First-principles data

crystal, system, theory, remark, result
W(100) without adsorbates, "one impact of a neutral 15 eV He atom, incident along the normal, on a line that passes 0.35 Å from W 1.5 Å below the top and 1.87 Å from W 3.1 Å below the top, slab at 0 K, at the moment of the greatest force on the projectile", r2SCAN molecular dynamics, "one trajectory, not a mean", "force felt by the impacting particle 48.1 eV/Å; d(projectile–nearest W) 1.15 Å; projectile position along the inward surface normal, with the highest host atom as zero 0.45 Å; projectile kinetic energy 1.72 eV"
graphite(0001) surface, "one impact of a neutral 5 eV Ar atom, incident at 45° from the normal, on a line that passes 1.90 Å from C at the top and 1.47 Å from C at the top, slab at 0 K, at the moment of the greatest force on the projectile", r2SCAN molecular dynamics, "one trajectory, not a mean", "force felt by the impacting particle 5.0 eV/Å; d(projectile–nearest C) 2.46 Å; projectile position along the inward surface normal, with the highest host atom as zero -2.05 Å"